DFT results

[rVV10] monoclinic Bi4Br3ClSe4 [Cm, no. 8]: E_form = -0.7 eV/atom
[PET-OMAD-S (machine-learned potential)] tetragonal ordered PtSe0.75S0.25 [I-42m, no. 121]: E_form = -0.3 eV/atom
[HSE06] rhombohedral ordered Si2.5Ge0.5P4 [R-3m, no. 166]: E_form = 0.1 eV/atom
[RPA@r²SCAN] cubic Rh7Al intermetallic [Fm-3m, no. 225]: E_form = -0.3 eV/atom
[HSE06] orthorhombic molybdenum arsenide (MoAs2) [Cmc21, no. 36] (remark: doubtful: it includes the strain energy of another functional's geometry): E_form = -0.3 eV/atom
[HSE06] Zr5MoN6 [P-3m1] (remark: doubtful: it includes the strain energy of another functional's geometry): E_form = -1.5 eV/atom
[HSE06+D3(BJ)] monoclinic ordered In2Se2.5S0.5 [Cm, no. 8]: E_form = -0.7 eV/atom
[r²SCAN] orthorhombic Au3Ca6PdSb2 [Immm, no. 71]: E_form = -0.9 eV/atom